First-principles data

Compound	System	Theory	Remark	Result
a-In–Ga–Zn–O with cation ratio In:Ga:Zn = 2:1:2	O atom (neighbours Zn at 1.90 Å (which has 4 O), In at 2.13 Å (6 O), In at 2.15 Å (5 O); 3.86 Å from the defect) at an O vacancy holding one H (charge -1; as H on metal; the missing O was bonded to 3 In and 1 Ga; nearest metals Ga at 1.6 Å, In at 2.2 Å, In at 2.4 Å, In at 2.5 Å and Ga at 3.4 Å)	LAK on r²SCAN geometries	such values missed their lab check; a learned potential made the glass; it may ionize in a larger cell; metals trap two of the electrons, and in HSE06 such forms are almost never as stable as charge +1; includes a lasting rearrangement of the glass	oxygen-17 quadrupolar coupling C_Q 4.18 MHz; η (EFG) 0.35
a-InGaZnO$_4$ at a low density of 5.53 g/cm³	O atom (bonded to 2 In and 2 Zn; 3.43 Å from the defect) at interstitial H (charge +1; as a hydroxyl; nearest metals Zn at 2.4 Å, In at 2.6 Å, In at 2.7 Å, Ga at 2.9 Å and In at 3.4 Å)	DFT-r2SCAN	such values missed their lab check; a learned potential made the glass; includes a lasting rearrangement of the glass	oxygen-17 quadrupolar coupling C_Q -1.42 MHz; η (EFG) 0.48
a-In–Ga–Zn–O with cation ratio In:Ga:Zn = 3:1:2	O atom (bonded to 3 In and 1 Zn at 2.09 to 2.36 Å), sample 4, generated by quenching, no defect introduced	DFT-r2SCAN	such values missed their lab check; a learned potential made the glass	oxygen-17 quadrupolar coupling C_Q 3.60 MHz; η (EFG) 0.72
a-In–Ga–Zn–O with cation ratio In:Ga:Zn = 2:1:3	O atom (bonded to 3 In and 1 Zn; 3.61 Å from the defect) at interstitial H (charge +1; as a hydroxyl; nearest metals Zn at 2.5 Å, In at 2.7 Å, In at 2.7 Å, In at 2.7 Å and Zn at 2.9 Å)	DFT-r2SCAN	such values missed their lab check; a learned potential made the glass; includes a lasting rearrangement of the glass	oxygen-17 quadrupolar coupling C_Q -3.22 MHz; η (EFG) 0.40
amorphous In-Ga-Zn oxide (In:Ga:Zn = 1:1:4)	O atom (bonded to 4 Zn; 3.47 Å from the defect) at an O vacancy (charge 0; the missing O was bonded to 4 Zn; nearest metals Zn at 1.7 Å, Zn at 1.9 Å, Zn at 1.9 Å, Zn at 3.0 Å and In at 3.4 Å)	LAK on r²SCAN geometries	such values missed their lab check; a learned potential made the glass; the sign means little, as η is near 1	oxygen-17 quadrupolar coupling C_Q -2.21 MHz
a-In–Ga–Zn–O with cation ratio In:Ga:Zn = 2:2:1	O atom (bonded to 2 Ga and 1 Zn; 2.73 Å from the defect) at interstitial H (charge +1; as a hydroxyl; nearest metals In at 2.6 Å, Ga at 2.6 Å, In at 2.7 Å, Ga at 2.7 Å and Ga at 3.0 Å)	DFT-r2SCAN	such values missed their lab check; a learned potential made the glass	oxygen-17 quadrupolar coupling C_Q 5.14 MHz; η (EFG) 0.64
non-crystalline Ga$_2$O$_3$	O atom (bonded to 3 Ga at 1.87 to 2.06 Å), sample 1, generated by quenching, no defect introduced	r²SCAN with semicore states	such values missed their lab check; a learned potential made the glass	oxygen-17 quadrupolar coupling C_Q -4.22 MHz
a-In–Ga–Zn–O with cation ratio In:Ga:Zn = 3:1:1	O atom (bonded to 1 In, 1 Ga and 1 Zn at 1.81 to 2.20 Å), sample 2, generated by quenching, no defect introduced	r²SCAN with semicore states	such values missed their lab check; a learned potential made the glass	oxygen-17 quadrupolar coupling C_Q -3.52 MHz
a-In–Ga–Zn–O with cation ratio In:Ga:Zn = 5:1:3	O atom (bonded to 3 In and 1 Zn; 2.66 Å from the defect) at an O vacancy (charge +2; the missing O was bonded to 2 In and 2 Zn; nearest metals In at 2.4 Å, Zn at 2.5 Å, Zn at 2.5 Å, In at 2.7 Å and Zn at 3.0 Å)	HSE06 on r²SCAN geometries	such values missed their lab check; a learned potential made the glass	oxygen-17 quadrupolar coupling C_Q -2.84 MHz
amorphous In-Ga-Zn oxide (In:Ga:Zn = 1:1:2)	O atom (bonded to 1 Ga and 3 Zn; 3.73 Å from the defect) at an O vacancy (charge +2; the missing O was bonded to 2 In and 2 Zn; nearest metals In at 2.0 Å, Zn at 2.4 Å, In at 2.5 Å, Zn at 3.2 Å and Zn at 3.3 Å)	DFT-r2SCAN	such values missed their lab check; a learned potential made the glass; includes a lasting rearrangement of the glass; the sign means little, as η is near 1	oxygen-17 quadrupolar coupling C_Q -2.98 MHz; η (EFG) 0.99
a-In–Ga–Zn–O with cation ratio In:Ga:Zn = 2:1:1	O atom (bonded to 1 Ga and 3 Zn; 3.65 Å from the defect) at interstitial H (charge +1; as a hydroxyl; nearest metals Zn at 2.5 Å, Ga at 2.5 Å, In at 2.6 Å, Ga at 2.7 Å and In at 2.8 Å)	LAK on r²SCAN geometries	such values missed their lab check; a learned potential made the glass	oxygen-17 quadrupolar coupling C_Q 3.54 MHz
amorphous oxide of In and Ga in the atomic ratio 3:1	O atom (bonded to 3 In at 2.12 to 2.17 Å), sample 3, generated by quenching, no defect introduced	r²SCAN with semicore states	such values missed their lab check; a learned potential made the glass	oxygen-17 quadrupolar coupling C_Q 3.58 MHz